crystal, symmetry, functional, ΔH_mix relative to Li2S (Fm-3m) and Li2Se (Fm-3m) [meV per atom]
Li4SeS, "P4/mmm, no. 123", MACE-MPA-0 (machine-learned potential), 9.193